| compound | space group | case | functional | remark | result |
|---|---|---|---|---|---|
| Cr4FeCoB4 | P4/m | - | PBE | - | near-Fermi-level density of states (DOS, window half-width ≈ 0.4 eV) 0.880 states/eV per atom; electron spin polarization in an energy window around E_F -4.19 %; max. atomic spin moment m_s 1.627 μB |
| Al2Cu | P-3m1 | Li substituting for Cu, under +2% of biaxial strain in the (0001) plane ({111} on the underlying cubic axes), 1 in 9 | PBE+rVV10L | - | near-Fermi-level density of states (DOS, window half-width ≈ 0.4 eV) 0.310 states/eV per atom |
| ZrSi2-type hafnium digermanide | - | neutral germanium vacancy (VGe) (6-fold site), 30-atom cell | PBEsol | - | near-Fermi-level density of states (DOS, window half-width ≈ 0.4 eV) 0.274 states/eV per atom |
| rhodium | Fm-3m | - | LAK | - | near-Fermi-level density of states (DOS, window half-width ≈ 0.4 eV) 1.471 states/eV per atom |
| PdInSn | P3m1 | - | WC | - | near-Fermi-level density of states (DOS, window half-width ≈ 0.4 eV) 0.409 states/eV per atom |
| TaWN2 | P3m1 | molybdenum-for-tungsten substitution (MoW), 25% Mo | PBEsol | - | near-Fermi-level density of states (DOS, window half-width ≈ 0.4 eV) 0.604 states/eV per atom |
| Ta2NbC3 | P-3m1 | tin-for-niobium substitution (SnNb), 1 in 4 | PBEsol | - | near-Fermi-level density of states (DOS, window half-width ≈ 0.4 eV) 0.335 states/eV per atom |
| CoNi4Si10 | Immm | - | PBEsol | doubtful: the average over energy may be far from the value at the Fermi level itself, and can even change the other way | near-Fermi-level density of states (DOS, window half-width ≈ 0.4 eV) 0.223 states/eV per atom |